{"formula": "La2Y3LuO9", "sg": "P3m1", "case": "neutral O vacancy (site 5 of 9), 45-atom cell, from the pure elements", "xc": "PBEsol", "formation energy [eV]": 6.56}
{"formula": "Pt2TiHfSe8", "sg": "P2/m, #10", "case": "neutral Se monovacancy (V_{Se}) (site 2 of 4), 24 atoms per supercell, pure elements as reference", "xc": "rev-vdW-DF2", "formation energy [eV]": 1.94}
{"formula": "Cu3Ru3Co", "sg": "Imm2, #44", "xc": "r2SCAN", "density of states within about 0.4 eV of the Fermi level [states/eV per atom]": 0.771, "spin polarisation near the Fermi level [%]": -16.65, "largest spin moment on one atom [μB]": 1.949}
{"formula": "VCuK2S4(100)", "sg": "Fddd, #70", "case": "5.3 Å thin film", "xc": "HSEsol", "remark": "doubtful: it includes the strain energy of another functional's geometry", "surface energy [J/m²]": 0.80}
{"formula": "V2TiC2", "case": "slab model of the (11-20) surface, film thickness ~7 Å, plane indexed on the ordered lattice, Mo replacing the outermost Ti atoms", "xc": "r2SCAN", "magnetic moment [μB per atom]": 0.18}
{"formula": "orthorhombic Cu2BaS2(001)", "case": "5.1 Å thin film", "xc": "r2SCAN", "calculated band gap [eV]": 0.89, "experimental value": "bulk Cu2BaS2 (α, Pnma): band gap 2.3 eV"}
{"formula": "Zr2Hf2N3", "sg": "Cm, #8", "case": "C substituting for N (C_{N}) (site 3 of 6), 1-in-18 replacement", "xc": "PBEsol", "lattice constant a [Å]": 5.528, "lattice constant b [Å]": 3.186, "lattice constant c [Å]": 21.21, "mean distance from the doped site to its 6 nearest neighbours [Å]": 2.282, "change in volume per atom [%]": 0.382}
{"formula": "Cu4GaGe", "sg": "Imma", "xc": "r2SCAN", "density of states within about 0.4 eV of the Fermi level [states/eV per atom]": 0.215}
{"formula": "AlInN2", "sg": "R3m, #160", "case": "neutral antisite In on the Al sublattice (In_{Al}) (site 2 of 2), 32-atom simulation cell", "xc": "GW (G0W0 from r2SCAN)", "calculated widest gap near the Fermi level [eV]": 1.356, "calculated gap between filled and empty levels [eV]": 1.356, "experimental value": "Al0.5In0.5N (alloy, wurtzite, P63mc): optical gap 2.56 eV (film, sputtered on sapphire, degenerate n-type 10^20-10^21 cm-3, Burstein-Moss shifted)"}
{"formula": "NpAsTe(100)", "sg": "P4/nmm, #129", "case": "10.1 Å thin film", "xc": "PBEsol", "remark": "doubtful: the result may have an error that comes from the set-up or the analysis", "largest spin moment on one atom [μB]": 3.603}
{"formula": "NbSe2", "sg": "P63/mmc, #194", "case": "Sn substituting for Nb (Sn_{Nb}) (site 2 of 2), 1-in-12 replacement", "xc": "r2SCAN+rVV10", "remark": "doubtful: it includes the strain energy of another functional's geometry", "substitution energy [eV]": 3.57}
{"formula": "EuI2(001)", "sg": "P21/c, #14", "case": "7.7 Å thin film", "xc": "PBEsol", "largest spin moment on one atom [μB]": 6.936}
{"formula": "HgAg2GeS3Se(010)", "sg": "Cm, #8", "case": "11.9 Å thin film", "xc": "rMS-RPBEl", "remark": "doubtful: it includes the strain energy of another functional's geometry", "surface energy [J/m²]": 0.10}
{"formula": "U3ZrS4Se4", "sg": "Pm, #6", "xc": "MACE-MPA-0 (machine-learned potential)", "volume [Å³ per atom]": 20.8}
{"formula": "CuLi5O4", "sg": "C2/m, #12", "xc": "r2SCAN", "electron effective mass [electron masses]": 1.18}
{"formula": "NaBiF6", "sg": "R-3", "case": "Mg substituting for Na, 1 in 4", "xc": "PBEsol+D3(BJ)", "calculated widest gap near the Fermi level [eV]": 4.418, "calculated gap between filled and empty levels [eV]": 0.000}